Calculations on the cesium potassium scandium bromide Cs$_2$KScBr$_6$ (Fm$\bar{3}$m) with r2SCAN+rVV10 yield a nearest neighbours (Sc–Br) of 2.63 Å, a nearest neighbours (K–Br) of 3.05 Å and a nearest neighbours (Cs–Br) of 4.03 Å. Calculations on Ti$_5$Cu intermetallic (Cmmm) with r²SCAN yield a volume of 16.3 Å³ per atom. Calculations on Zn2Ga5Al4 (P-1) with r²SCAN yield a colour CIELAB (L*) of 97, a colour CIELAB (a*) of 0.00, a colour CIELAB (b*) of 0.00 and a colour CIELAB (C*) of 0.00. With r²SCAN, we obtain for EuAg$_2$Zn$_3$ intermetallic (P6/mmm) an electrons per atom (filled shells, Eu 5d) of 2.2, a band centre from the Fermi level (filled shells, Eu 5d) of -2.52 eV, an electrons per atom (filled shells, Eu 4f) of 6.8, a band centre from the Fermi level (filled shells, Eu 4f) of -0.38 eV, an electrons per atom (filled shells, Ag 4d) of 9.8 and a band centre from the Fermi level (filled shells, Ag 4d) of -5.33 eV. Calculations on C$_7$H$_8$ClNO$_6$ (P$\bar{1}$) with r2SCAN+rVV10 yield an elastic constant (C11) of 30.2 GPa, an elastic constant (C12) of 21.3 GPa, an elastic constant (C13) of 10.3 GPa, an elastic constant (C22) of 30.1 GPa, an elastic constant (C23) of 11.9 GPa and an elastic constant (C33) of 28.1 GPa. With r2SCAN+rVV10, we obtain for Ag2AuSiTe4 (I-42m) a colour CIELAB (L*) of 60, a colour CIELAB (a*) of 4, a colour CIELAB (b*) of -1 and a colour CIELAB (C*) of 4. Calculations on Sc$_2$MnGeC (P4/mmm) with r²SCAN yield a field gradient Vzz (Sc) of -10.3 ×10²¹ V/m², a field gradient's asymmetry (Sc) of 0.10, a quadrupole coupling size (Sc) of 54.8 MHz, a highest NQR line (Sc) of 11.7 MHz, a field gradient Vzz (Mn) of -16.0 ×10²¹ V/m² and a field gradient's asymmetry (Mn) of 0.06. Calculations on Gd6NiCl10 (P-1) with r2SCAN+rVV10 yield a mean Bader basin volume (Gd) of 18.4 Å³, a mean Bader basin volume (Ni) of 28.3 Å³ and a mean Bader basin volume (Cl) of 32.2 Å³. Calculations on the lithium tantalum oxide Li$_2$TaO$_3$ (C2/m) with r²SCAN yield a r2SCAN gap without the coupling of 0.68 eV. Calculations on Ni3Cu (P-6m2) with r²SCAN yield a largest spin moment within a sphere of 0.81 μB. Calculations on LaMg$_9$Zn$_2$ intermetallic (I4$_1$/amd) with r²SCAN yield a mean Bader charge (La) of 1.17 e and a mean Bader charge (Zn) of -4.07 e. With r²SCAN, we obtain for the lanthanum rhodium aluminum germanide La$_3$RhAl$_3$Ge$_2$ (P$\bar{6}$2m) a field gradient Vzz (Al) of -2.89 ×10²¹ V/m², a field gradient's asymmetry (Al) of 0.13, a quadrupole coupling size (Al) of 10.2 MHz, a highest NQR line (Al) of 3.06 MHz, a field gradient Vzz (Ge) of -13.5 ×10²¹ V/m² and a field gradient's asymmetry (Ge) of 0.00.